Calculated properties

Cu2GeS4Sr (P3221, trigonal) | r2SCAN meta-GGA | shear modulus μ: 33 GPa | E: 85 GPa
BaCuS3Y (Cmcm, orthorhombic) | r2SCAN+rVV10 | shear modulus μ: 34 GPa | E: 87 GPa
Ti6PdZn (Pm-3) | r2SCAN meta-GGA | shear modulus μ: 51 GPa | E: 134 GPa
K4Bi2O5 (P-1) | r2SCAN meta-GGA | shear modulus μ: 17 GPa | E: 43 GPa
AsPo2Ti2 (R-3m, rhombohedral) | r2SCAN+rVV10 | shear modulus μ: 24 GPa | E: 60 GPa
SbTe2Y3 (C2/m, monoclinic) | r2SCAN+rVV10 | shear modulus μ: 34 GPa | E: 88 GPa
Na2S2Zn (Ibam, orthorhombic) | r2SCAN+rVV10 | shear modulus μ: 16 GPa | E: 43 GPa
Ti5MoN6 (C2/m) | r2SCAN meta-GGA | shear modulus μ: 181 GPa | E: 454 GPa
Mg3CdS4 (Cmmm) | r2SCAN+rVV10 | shear modulus μ: 52 GPa | E: 129 GPa
AgCoO4P (P-1, triclinic) | r2SCAN+U | shear modulus μ: 34 GPa | E: 91 GPa
Fe6Ga6Hf (Immm, orthorhombic) | r2SCAN meta-GGA | shear modulus μ: 77 GPa | E: 195 GPa
Zr2Ga3C4 (P63/mmc) | r2SCAN meta-GGA | shear modulus μ: 140 GPa | E: 335 GPa
FeScSi (Pnma, orthorhombic) | DFT (PBEsol) | shear modulus μ: 66 GPa | E: 173 GPa
GdMnO4 (I41/amd, tetragonal) | r2SCAN+U | shear modulus μ: 47 GPa | E: 125 GPa
zirconium chloronitride (R-3m, rhombohedral) | r2SCAN+rVV10 | shear modulus μ: 27 GPa | E: 69 GPa
C5Ti6 (C2/m, monoclinic) | r2SCAN meta-GGA | shear modulus μ: 173 GPa | E: 409 GPa
O4VZr (P2/c, monoclinic) | r2SCAN+U+rVV10 | shear modulus μ: 102 GPa | E: 268 GPa
Zr15IrO32 (P1) | r2SCAN meta-GGA | shear modulus μ: 84 GPa | E: 224 GPa
AlGe3Hf2 (Amm2, orthorhombic) | r2SCAN meta-GGA | shear modulus μ: 83 GPa | E: 203 GPa
HfMoNi6 (Pmm2, orthorhombic) | r2SCAN meta-GGA | shear modulus μ: 80 GPa | E: 214 GPa
argentic fluoride (Pbcn, orthorhombic) | r2SCAN+rVV10 | shear modulus μ: 20 GPa | E: 53 GPa
AlIr4Sc3 (Pmmm, orthorhombic) | r2SCAN meta-GGA | shear modulus μ: 96 GPa | E: 247 GPa
Ti2MoCu (Fm-3m) | r2SCAN meta-GGA | shear modulus μ: 66 GPa | E: 176 GPa
B8Pd15V (Cm, monoclinic) | r2SCAN meta-GGA | shear modulus μ: 47 GPa | E: 128 GPa